Simulation summary

InP (indium phosphide), chlorine dopant on a phosphorus site, neutral charge state, relaxed off-site Cl, interstitial-vacancy-like configuration by PBEsol (remark: rough, as an atom is too loosely held to be harmonic) => smallest eigenvalue of the on-site force-constant matrix of Cl 0.4 eV/Å², Cl self-force constant in the principal direction of intermediate stiffness 2.8 eV/Å², on-site IFC of Cl (stiffest axis) 6.6 eV/Å²